Computed values

Within DFT-r2SCAN, W substituting for Al in rhombohedral LaAlO3 (space group R-3c) (1 in 8) is found to have a cell spin magnetic moment of 3 Bohr magnetons. Within DFT (LDA), Fe substituting for Cr in CrAl (space group Fd-3m) (1 in 16) (remark: doubtful) is found to have a cell spin magnetic moment of 2 Bohr magnetons and a maximum site-projected spin moment of 1.426 Bohr magnetons. Within rVV10, a neutral chlorine vacancy defect in La2PbCl2 (space group P-3m1) (30-atom simulation cell) is found to have a cell spin magnetic moment of 0.998 Bohr magnetons and a maximum site-projected spin moment of 0.057 Bohr magnetons. A neutral magnesium vacancy defect (site 1 of 2) in Mg2Sn3ZnO6 (space group Pm) (24-atom simulation cell) was studied in r2SCAN+rVV10 (remark: doubtful: the moment doesn't fit the electron count, so bands are partly filled on this k-mesh), where its cell spin magnetic moment equals 0.964 Bohr magnetons and its maximum site-projected spin moment equals 0.172 Bohr magnetons. A nitrogen-for-oxygen substitution (site 4 of 4) in GdInO3 (space group P6_3cm) (1/18 substitution) was studied in DFT-PBEsol (remark: doubtful), where its cell spin magnetic moment equals 43 Bohr magnetons. Neutral interstitial hafnium in Hf2Zr2S7Se (space group P3m1) (48-atom simulation cell) was studied in rVV10 (remark: doubtful), where its cell spin magnetic moment equals 0.415 Bohr magnetons and its maximum site-projected spin moment equals 0.033 Bohr magnetons. A rhenium-for-titanium substitution in TiO2-II (1/8 substitution) was studied in vdW-DF-C09, where its cell spin magnetic moment equals 3 Bohr magnetons and its maximum site-projected spin moment equals 1.874 Bohr magnetons. An antimony-for-selenium substitution in SeO2 (space group P2_12_12_1) (1/8 substitution) was studied in r2SCAN+D4, where its cell spin magnetic moment equals 1 Bohr magnetons and its maximum site-projected spin moment equals 0.141 Bohr magnetons. A zinc-for-lithium substitution in LiBaOH (space group P4/nmm) (1/8 substitution) was studied in DFT-r2SCAN (remark: doubtful: the moment doesn't fit the electron count, so bands are partly filled on this k-mesh), where its cell spin magnetic moment equals 0.852 Bohr magnetons and its maximum site-projected spin moment equals 0.093 Bohr magnetons. A vanadium-for-copper substitution in rhombohedral beta-CuCNS (x_V = 25%) was studied in DFT-r2SCAN, where its cell spin magnetic moment equals 4 Bohr magnetons. A bromine-for-lead substitution (site 2 of 2) in Pb3O4 (space group Pbam) (1/12 substitution) was studied in N12, where its cell spin magnetic moment equals 0.950 Bohr magnetons and its maximum site-projected spin moment equals 0.154 Bohr magnetons. Within PBEsol+D3, a neutral nitrogen vacancy defect (4-fold site) in Al3NP2 (space group P3m1) (36-atom simulation cell) (remark: doubtful) is found to have a cell spin magnetic moment of 0.240 Bohr magnetons and a maximum site-projected spin moment of 0.037 Bohr magnetons. Within DFT-HSE06, O substituting for F (5-fold site) in Fr2CuF5 (space group P4/mmm) (5% O) (remark: doubtful: the cells may differ in a second way, such as a distortion that only some of them made, so their differences needn't come from the stated change) is found to have a cell spin magnetic moment of 5 Bohr magnetons and a maximum site-projected spin moment of 1.195 Bohr magnetons. An antimony-for-chromium substitution in L12 CrPt3 (space group Pm-3m) (1/8 substitution) was studied in DFT-r2SCAN (remark: doubtful), where its cell spin magnetic moment equals 22.36 Bohr magnetons. Within r2SCAN+D3(BJ)-ATM, a neutral arsenic vacancy defect (next to 3 Al and 1 In) in InAl2As3 (space group Cmc2_1) (36-atom simulation cell) is found to have a cell spin magnetic moment of 1 Bohr magnetons and a maximum site-projected spin moment of 0.103 Bohr magnetons. Within WC, a zinc-for-silver substitution in AgC2N2H4S (space group P-1) (1/6 substitution) is found to have a cell spin magnetic moment of 1 Bohr magnetons and a maximum site-projected spin moment of 0.260 Bohr magnetons. Within DFT-r2SCAN, a mercury-for-aluminum substitution in Sc3InAl2N6 (space group Pmmm) (1/8 substitution) (remark: doubtful: the moment doesn't fit the electron count, so bands are partly filled on this k-mesh) is found to have a cell spin magnetic moment of 0.557 Bohr magnetons and a maximum site-projected spin moment of 0.098 Bohr magnetons. Within r2SCAN+rVV10, Li substituting for Cu (site 1 of 2) in La3Cu2BiO8 (space group P4mm) (1 in 4) is found to have a cell spin magnetic moment of 0.000 Bohr magnetons and a maximum site-projected spin moment of 0.000 Bohr magnetons. Within DFT-PBEsol, a carbon-for-nitrogen substitution in ZnAlNO (space group Pca2_1) (1/8 substitution) is found to have a cell spin magnetic moment of 1 Bohr magnetons and a maximum site-projected spin moment of 0.392 Bohr magnetons. Within DFT-PBEsol, a neutral tantalum antisite on the iron site in Ba3Fe3Si2TaO14 (space group P321) (46-atom simulation cell) (remark: not the ground state) is found to have a cell spin magnetic moment of 23 Bohr magnetons and a maximum site-projected spin moment of 3.631 Bohr magnetons. An iron-for-aluminum substitution (4-fold site) in theta-Al2O3 (1/16 substitution) was studied in DFT-r2SCAN, where its cell spin magnetic moment equals 5 Bohr magnetons and its maximum site-projected spin moment equals 3.828 Bohr magnetons. A neutral antimony vacancy defect in K2AuSb (space group Cmcm) (32-atom simulation cell) was studied in N12 (remark: doubtful), where its cell spin magnetic moment equals 0.457 Bohr magnetons and its maximum site-projected spin moment equals 0.020 Bohr magnetons. Within DFT-PBEsol, a neutral chlorine vacancy defect in a sheet of ZrBrCl (36-atom simulation cell) is found to have a cell spin magnetic moment of 1 Bohr magnetons and a maximum site-projected spin moment of 0.190 Bohr magnetons. Within DFT-PBEsol, a neutral sulfur vacancy defect (site 1 of 4) in Li2CoSnS4 (space group Pc) (32-atom simulation cell) is found to have a cell spin magnetic moment of 12 Bohr magnetons and a maximum site-projected spin moment of 2.140 Bohr magnetons.